Simulation summary

Crystal & Space group & Case & Functional & Remark & Result \\
\hline
trigonal MgCd₂S₃ & P3̄m1 & -1% biaxial strain in the (0001) plane & r2SCAN+D4 & - & energy relative to the unstrained cell 2.089 meV/atom; mean in-plane stress, positive in tension -1.577 GPa \\
rhombohedral Zr₃N₄ & R3̄m & +0.8% biaxial strain in the (0001) plane & DFT (r2SCAN) & - & energy relative to the unstrained cell 2.155 meV/atom; mean in-plane stress, positive in tension 3.671 GPa \\
trigonal In₄Al₂AsSb₅ & P3m1 & -1% biaxial strain in the (0001) plane & PET-OMat-S (machine-learned potential) & - & energy relative to the unstrained cell 1.897 meV/atom; mean in-plane stress, positive in tension -0.909 GPa \\
monoclinic Cs₂KCo₃Se₆ & C2/m & +2.4% biaxial strain in the (100) plane, other dimensions held & DFT-PBEsol & - & energy relative to the unstrained cell 9.736 meV/atom; mean in-plane stress, positive in tension 2.783 GPa \\
trigonal ordered ZnS₀.₅Te₀.₅ & P3m1 & +3% uniaxial strain along [0001] & Stillinger-Weber (force field) & - & energy relative to the unstrained cell 6.455 meV/atom; uniaxial stress, positive in tension 2.841 GPa \\
HfZrS4 & C2/m & -1.5% uniaxial strain along [010] & r2SCAN+D3(BJ) & - & energy relative to the unstrained cell 2.387 meV/atom; uniaxial stress, positive in tension -2.165 GPa \\
rhombohedral ordered Cd₀.₂Zn₀.₈O & R3m & +2% biaxial strain in the (0001) plane & DFT (r2SCAN) & - & energy relative to the unstrained cell 6.357 meV/atom; mean in-plane stress, positive in tension 3.988 GPa \\
CdSnAs2 & P-4m2 & +2.4% biaxial strain in the (001) plane & mBEEF & - & energy relative to the unstrained cell 6.230 meV/atom; mean in-plane stress, positive in tension 1.618 GPa \\
tetragonal BaLaS₂F & P4/nmm & +1% biaxial strain in the (100) plane & DFT-PBEsol & - & energy relative to the unstrained cell 1.507 meV/atom; mean in-plane stress, positive in tension 0.956 GPa \\
triclinic Sn₃As₂SeS₅ & P1 & -0.5% biaxial strain in the (010) plane & PET-OMAD-S (machine-learned potential) & - & energy relative to the unstrained cell 0.146 meV/atom; mean in-plane stress, positive in tension -0.196 GPa \\
MgZnTe2 & I-42d & +1% biaxial strain in the (110) plane & DFT (r2SCAN) & - & energy relative to the unstrained cell 1.464 meV/atom; mean in-plane stress, positive in tension 0.748 GPa \\
tetradymite-type Bi2Te2Se & R-3m & +3.6% shear strain between [11-20] and [1-100] & rev-vdW-DF2 & - & energy relative to the unstrained cell 3.624 meV/atom; shear stress 0.953 GPa \\
InGaAl2P4 & Cm & -4.5% biaxial strain in the (001) plane, other dimensions held & MS1 & - & energy relative to the unstrained cell 59.79 meV/atom; mean in-plane stress, positive in tension -10.58 GPa \\
α-cristobalite GeO₂ & P4₁2₁2 & +2.25% uniaxial strain along [100] & DFT (r2SCAN) & - & energy relative to the unstrained cell 1.050 meV/atom; uniaxial stress, positive in tension 1.012 GPa \\
L12 NbRu₃ & - & +1% uniaxial strain along [001] & PET-OMAD-S (machine-learned potential) & - & energy relative to the unstrained cell 0.922 meV/atom; uniaxial stress, positive in tension 2.060 GPa \\
Ba2AuSb & Fm-3m & +3% biaxial strain in the (001) plane & DFT (r2SCAN) & - & energy relative to the unstrained cell 14.28 meV/atom; mean in-plane stress, positive in tension 2.192 GPa \\
rhombohedral ScIn₂AlN₄ & R3̄m & +3.6% biaxial strain in the (0001) plane, other dimensions held & OFR2 & - & energy relative to the unstrained cell 41.77 meV/atom; mean in-plane stress, positive in tension 15.55 GPa \\
rhombohedral Lu₂BiSbO₆ & R3 & +1% biaxial strain in the (0001) plane, other dimensions held & MS-B86bl & doubtful & energy relative to the unstrained cell 1.892 meV/atom; mean in-plane stress, positive in tension 2.146 GPa \\
2H delafossite YCuO₂ & - & +1% biaxial strain in the (0001) plane & TM & - & energy relative to the unstrained cell 1.313 meV/atom; mean in-plane stress, positive in tension 1.739 GPa \\
scheelite CaWO₄ & - & +2% uniaxial strain along [001], other dimensions held & optB88-vdW & - & energy relative to the unstrained cell 2.024 meV/atom; uniaxial stress, positive in tension 2.400 GPa \\
tetragonal Ag₂ScBO₄ & I4̄ & +2.4% shear strain between [100] and [001] & DFT (r2SCAN) & - & energy relative to the unstrained cell 0.333 meV/atom; shear stress 0.398 GPa \\
tetragonal AlB₃N₄ & P4̄m2 & +3.6% biaxial strain in the (001) plane & DFT (r2SCAN) & - & energy relative to the unstrained cell 35.57 meV/atom; mean in-plane stress, positive in tension 22.12 GPa \\
trigonal Al₃PSb₂ & P3m1 & +0.8% uniaxial strain along [0001] & DFT-PBEsol & - & energy relative to the unstrained cell 0.540 meV/atom; uniaxial stress, positive in tension 0.849 GPa \\
monoclinic LaScTa₂O₈ & C2 & -2% biaxial strain in the (100) plane & PET-MAD-S 1.6+D3(BJ) (machine-learned potential) & - & energy relative to the unstrained cell 9.395 meV/atom; mean in-plane stress, positive in tension -6.384 GPa \\
monoclinic Cu₄SnSiS₆ & Cm & -2.4% biaxial strain in the (001) plane & PET-OMat-S (machine-learned potential) & - & energy relative to the unstrained cell 9.050 meV/atom; mean in-plane stress, positive in tension -3.313 GPa \\
CsRbHCl & R3m & +1.6% biaxial strain in the (0001) plane & DFT-PBEsol & - & energy relative to the unstrained cell 1.000 meV/atom; mean in-plane stress, positive in tension 0.295 GPa \\
hexagonal GeC & P6̄m2 & -2% biaxial strain in the (0001) plane & GFN1-xTB (tight binding) & - & energy relative to the unstrained cell 12.28 meV/atom; mean in-plane stress, positive in tension -8.071 GPa \\
rhombohedral In₃Al₂PSb₄ & R3m & +3% biaxial strain in the (0001) plane & optB88-vdW & - & energy relative to the unstrained cell 16.09 meV/atom; mean in-plane stress, positive in tension 2.515 GPa \\
hexagonal Fr₆Se₂IBr & P6̄m2 & +1% biaxial strain in the (0001) plane & DFT-PBEsol & - & energy relative to the unstrained cell 0.436 meV/atom; mean in-plane stress, positive in tension 0.126 GPa \\
Al2Ga2SbAs3 & Pmm2 & -0.75% biaxial strain in the (001) plane & r2SCAN-L & - & energy relative to the unstrained cell 0.347 meV/atom; mean in-plane stress, positive in tension -0.800 GPa \\
hexagonal CdSe & - & +2% biaxial strain in the (10-10) plane, other dimensions held & DFT (r2SCAN) & - & energy relative to the unstrained cell 7.071 meV/atom; mean in-plane stress, positive in tension 2.126 GPa \\
rhombohedral CsAg₂RhF₆ & R3̄ & -0.8% uniaxial strain along [11-20] & rev-vdW-DF2 & - & energy relative to the unstrained cell 0.153 meV/atom; uniaxial stress, positive in tension -0.312 GPa \\